Simulation summary

Q: What does HSE06 give for a neutral Rh-on-Zr antisite in MgZrRhNi [F-43m] (32-atom cell, from the pure elements) (remark: doubtful: it includes the strain energy of another functional's geometry)?
A: The defect formation enthalpy ΔH$_f$ is 1.5 eV.

Task: estimate the r²SCAN result for a Lu$_\text{Pt}$ center in half-Heusler TiPtGe (6.25% Lu doping) (remark: doubtful: the cell's symmetry or starting geometry may have kept it from a lower structure).
Answer: total spin moment per cell 3 μ_B and maximum spin magnetic moment on a single atom 0.694 μ_B

Task: estimate the r2SCAN+rVV10 result for the (001) surface of BiGaO3 [P21/c] (3.8 Å film).
Answer: valence band maximum below the vacuum level 6.2 eV

Q: What does PBEsol give for a neutral Se-on-Sn antisite (site 2 of 3) in Sn3Ge5Se3Te5 [Pm] (32-atom cell)?
A: The mean radial displacement of the defect's first coordination shell (positive outward) is -0.007 Å and the maximum host-atom displacement is 0.196 Å.

Task: estimate the HISS result for K$_2$NiO$_2$ [I4/mmm, no. 139].
Answer: maximum spin magnetic moment on a single atom 1.510 μ_B

Q: What does HSE06 give for Fe$_5$GaAl$_2$ [I4/mmm, no. 139]?
A: The electronic DOS in a window of about ±0.4 eV centered on the Fermi energy is 0.349 states/eV per atom, the spin polarisation of the electronic states near the Fermi level is -33.48 % and the maximum spin magnetic moment on a single atom is 2.784 μ_B.

Q: What does r2SCAN+D3(BJ)-ATM give for a TiTaO$_4$(010) slab [P2/c, no. 13] (16.9 Å slab)?
A: The magnetization M is 0.2 μB per atom.

Q: What does r²SCAN give for a Cs$_2$PtF$_6$(11$\bar{2}$0) slab [P$\bar{3}$m1, no. 164] (9.3 Å slab)?
A: The CBM depth below vacuum is 4.1 eV.

Task: estimate the WC result for TaV5C4 [C2/m].
Answer: theoretical band-gap energy 0.0 eV

Task: estimate the PBEsol+U+D3(BJ) result for a thin film exposing the (11$\bar{2}$0) face of GdPtP (slab thickness of about 10 Å).
Answer: electronic DOS in a window of about ±0.2 eV centered on the Fermi energy 0.363 states/eV per atom, spin polarisation of the electronic states near the Fermi level -0.29 % and maximum spin magnetic moment on a single atom 7.118 μ_B

Task: estimate the r²SCAN result for a Lu$_2$Te$_3$(100) slab [Fddd, no. 70] (8.4 Å slab).
Answer: theoretical band-gap energy 1.3 eV

Task: estimate the PBEsol result for a Cs$_\text{K}$ center in cubic K$_2$MnF$_6$ (substitution level 1/8).
Answer: total spin moment per cell 12 μ_B and maximum spin magnetic moment on a single atom 2.484 μ_B

Q: What does SCAN give for KRbSn$_2$S$_2$O [C2/m, no. 12] (remark: doubtful: it includes the strain energy of another functional's geometry)?
A: The E$_f$ is -1.1 eV/atom.

Q: What does r2SCAN+rVV10 give for a full-Heusler MnCu$_2$In(110) slab (6.5 Å slab)?
A: The spin polarisation of the electronic states near the Fermi level is -13.71 % and the maximum spin magnetic moment on a single atom is 4.261 μ_B.

Q: What does HSE06+D3 give for an atomically thin sheet of PdLi₂I₆ [P3̄1m] (1 layer)?
A: The theoretical lowest direct bandgap is 1.650 eV.

Task: estimate the rVV10 result for MgS$_2$C$_2$O$_6$F$_6$ [R$\bar{3}$, no. 148].
Answer: E$_f$ -1.7 eV/atom